DFT (PBEsol) gives rock-salt SnP (space group Fm-3m) a K_0 of 84 GPa.

DFT (PBEsol) predicts that Ru2Ti3 (space group I4/mmm) has a K_0 of 201 GPa.

PET-OMAD-S (machine-learned potential) predicts that half-Heusler PdMgSb has a K_0 of 84 GPa.

DFT (PBEsol) predicts that tetragonal AlIn3P4 (space group P-4m2) has a K_0 of 71 GPa.

DFT (PBE) predicts that rock-salt MgO has a K_0 of 153 GPa. Experimentally, it has a bulk modulus of 163 GPa (periclase).

DFT (PBEsol) predicts that Ir2Sb (space group Fm-3m) has a K_0 of 220 GPa.

DFT (PBEsol) gives KNaBr2 (space group P4/mmm) a K_0 of 18 GPa.

SevenNet-0 (machine-learned potential) predicts that HfMoVC2 (space group R3m) has a K_0 of 244 GPa.